First-principles data

rev-vdW-DF2 predicts that SiCl2CH2CHCH2* → CH2CHCH2* + SiCl2* on Co/Si-terminated CoSi2(110) has a stretched C-Si bond length in the TS geometry (bond breaking) of 2.74 Å, a ν‡ (magnitude of the imaginary frequency, fixed slab) of 44 cm-1, a net Bader charge on the adsorbate in the activated complex of -1.27 e and an E_ZPE(TS) − E_ZPE(IS) of -0.04 eV.